DFT results

At the PBEsol level, the band of the Si-O stretch of O bonded to Hf and Si (mixed with the Hf-O stretch of O bonded to Hf and Si; one mode per cell) at the reacting site before the step O-Hf(OMe)3* + H2S → O-Hf(OMe)2(SH)* + MeOH (earlier: Hf(OMe)4 monomer binds at O-H and loses OMe as MeOH) on α-cristobalite SiO2(101) with 4.9 single silanols per nm² (1.6 nm² cell) (remark: not checked against measurements) shows an IIR per cell (E ⊥ surface) of 460 km/mol.